DFT results

crystal	space group	system	functional	remark	result	measured
ScInAl2N4	Cmmm, no. 65	under 6 GPa	GGA-PBEsol	-	volume 10.1 Å³ per atom	-
CoIrCuZn	F-43m, no. 216	-	PET-OMat-S (machine-learned potential)	without LO-TO splitting	highest zone-center phonon frequency 213 cm⁻¹	-
NiVO4	C2/m, no. 12	-	r²SCAN	-	density of states within about 0.4 eV of the Fermi level 0.197 states/eV per atom; spin polarisation near the Fermi level 94.53 %; largest spin moment on one atom 0.922 μB	-
Ca2Sn3O8	C2/m, no. 12	-	r²SCAN	-	shear modulus (Hill average) 51.93 GPa; Young's modulus (Hill average) 136.4 GPa; Poisson's ratio (Hill average) 0.314; longitudinal speed of sound in a polycrystal 6.086 km/s; transverse speed of sound in a polycrystal 3.171 km/s	-
C12H16NiO2S8	P-1, no. 2	under 4 GPa	r²SCAN	-	mean electron effective mass 1.59 electron masses	-
C4H5N3O2	P1	at 6 GPa	rVV10	-	hole mass (harmonic mean over directions) 1.255 m_e	-
Be8CoIrAl2	P-4m2, no. 115	uniaxial strain ∥ [100]: -1%	PET-OMAD-S (machine-learned potential)	-	volume 9.0 Å³ per atom	-
SrNiCl6	R-3, no. 148	-	HSE	-	calculated smallest direct gap 2.019 eV; shear modulus (Hill average) 9.32 GPa; Young's modulus (Hill average) 24.53 GPa; elastic constant C11 33.99 GPa; elastic constant C12 11.88 GPa; elastic constant C13 16.64 GPa	-
BaMnSb	P4/nmm	-	SevenNet-0 (machine-learned potential)	not the ground state	shear modulus (Hill average) 14.76 GPa; Young's modulus (Hill average) 38.60 GPa; elastic constant C11 63.46 GPa; elastic constant C12 21.60 GPa; elastic constant C13 23.81 GPa; elastic constant C33 40.82 GPa	-
TaCd	Cmme, no. 67	-	MACE-MPA-0 (machine-learned potential)	-	volume 19.6 Å³ per atom	-
stannite Cu2HgGeS4	I-42m, no. 121	uniaxially strained by +2% along [100], zero transverse strain	HSE	-	calculated band gap 1.09 eV	unstrained Cu2HgGeS4 (high-temperature orthorhombic, Pmn21): band gap 1.6 eV
YScAl4N6	Pm	-1.2% uniaxial strain along [001]	GGA-PBEsol	-	calculated band gap 1.15 eV	-